gaseous AlHCl2, name: dichlorohydridoaluminium by G0W0@ωB97X-D3(BJ)//ωB97X-D3(BJ) => binding energy of occupied level 1 (counted from the highest, with levels of like energy grouped) 12.2 eV
gaseous CuCl(PF3), name: chloro(trifluorophosphine)copper by G0W0@ωB97X-D3(BJ)//ωB97X-D3(BJ) (remark: not checked against measurements) => binding energy of occupied level 1 (counted from the highest, with levels of like energy grouped) 10.1 eV, binding energy of occupied level 2 (counted from the highest, with levels of like energy grouped) 10.5 eV, binding energy of occupied level 3 (counted from the highest, with levels of like energy grouped) 11.5 eV, binding energy of occupied level 4 (counted from the highest, with levels of like energy grouped) 11.9 eV, binding energy of occupied level 5 (counted from the highest, with levels of like energy grouped) 12.0 eV, binding energy of occupied level 6 (counted from the highest, with levels of like energy grouped) 15.1 eV
gaseous Ru(Me-amd)2(CO)2, name: dicarbonylbis(N,N'-dimethylacetamidinato)ruthenium by G0W0@ωB97X-D3(BJ)//ωB97X-D3(BJ) (remark: not checked against measurements) => binding energy of occupied level 1 (counted from the highest, with levels of like energy grouped) 7.3 eV, binding energy of occupied level 2 (counted from the highest, with levels of like energy grouped) 8.3 eV, binding energy of occupied level 3 (counted from the highest, with levels of like energy grouped) 9.2 eV, binding energy of occupied level 4 (counted from the highest, with levels of like energy grouped) 9.7 eV, binding energy of occupied level 5 (counted from the highest, with levels of like energy grouped) 10.0 eV, binding energy of occupied level 6 (counted from the highest, with levels of like energy grouped) 10.3 eV
gaseous P(NEt2)2(OH), name: bis(diethylamino)(hydroxy)phosphine by G0W0@ωB97X-D3(BJ)//ωB97X-D3(BJ) => binding energy of occupied level 1 (counted from the highest, with levels of like energy grouped) 7.6 eV, binding energy of occupied level 2 (counted from the highest, with levels of like energy grouped) 8.6 eV, binding energy of occupied level 3 (counted from the highest, with levels of like energy grouped) 9.8 eV, binding energy of occupied level 4 (counted from the highest, with levels of like energy grouped) 11.4 eV, binding energy of occupied level 5 (counted from the highest, with levels of like energy grouped) 12.0 eV, binding energy of occupied level 6 (counted from the highest, with levels of like energy grouped) 12.3 eV
gaseous MgCp(NEt2), name: (cyclopentadienyl)(diethylamido)magnesium by G0W0@ωB97X-D3(BJ)//ωB97X-D3(BJ) => binding energy of occupied level 1 (counted from the highest, with levels of like energy grouped) 7.3 eV
gaseous InH2(NEt2), name: (diethylamido)dihydridoindium by G0W0@ωB97X-D3(BJ)//ωB97X-D3(BJ) => binding energy of occupied level 1 (counted from the highest, with levels of like energy grouped) 8.0 eV
gaseous ZnMe2, name: dimethylzinc by G0W0@ωB97X-D3(BJ)//ωB97X-D3(BJ) => binding energy of occupied level 1 (counted from the highest, with levels of like energy grouped) 9.5 eV
gaseous GeCl3(NHMe), name: trichloro(methylamino)germane by G0W0@ωB97X-D3(BJ)//ωB97X-D3(BJ) => binding energy of occupied level 1 (counted from the highest, with levels of like energy grouped) 10.2 eV, binding energy of occupied level 2 (counted from the highest, with levels of like energy grouped) 11.9 eV, binding energy of occupied level 3 (counted from the highest, with levels of like energy grouped) 12.1 eV, binding energy of occupied level 4 (counted from the highest, with levels of like energy grouped) 12.3 eV, binding energy of occupied level 5 (counted from the highest, with levels of like energy grouped) 12.6 eV, binding energy of occupied level 6 (counted from the highest, with levels of like energy grouped) 13.8 eV
gaseous [NbF5]2, name: niobium pentafluoride dimer by G0W0@ωB97X-D3(BJ)//ωB97X-D3(BJ) (remark: not checked against measurements) => binding energy of occupied level 1 (counted from the highest, with levels of like energy grouped) 15.4 eV, binding energy of occupied level 2 (counted from the highest, with levels of like energy grouped) 15.7 eV, binding energy of occupied level 3 (counted from the highest, with levels of like energy grouped) 16.0 eV, binding energy of occupied level 4 (counted from the highest, with levels of like energy grouped) 16.5 eV, binding energy of occupied level 5 (counted from the highest, with levels of like energy grouped) 16.8 eV, binding energy of occupied level 6 (counted from the highest, with levels of like energy grouped) 17.4 eV